Computed values

crystal, space group, case, theory, remark, surface energy per unit area [J/m^2]
AgI (silver(I) iodide), "P4/nmm, No. 129", (1 0 1) face, r²SCAN+rVV10, perhaps lowered by a distortion, 0.26
W35C37, Amm2, (001) surface, r2SCAN, -, 3.40
cubic hafnium molybdate, "P2₁3, No. 198", (1 1 1) face, r2SCAN, -, 0.58
BiCaKF₆, "Cmcm, No. 63", (1 3 1) face, r2SCAN, -, 0.30
Fe7Al, I4/mmm, (100) surface, r2SCAN, -, 2.43
TiSc₂N₃, "C2/m, No. 12", (1 3 1) face, r2SCAN, -, 1.39
Zn2I2BrCl, Cmc21, (130) surface, r2SCAN, -, 0.10
Ra₃SiO, "Pnma, No. 62", (0 0 1) face, r²SCAN+rVV10, -, 0.55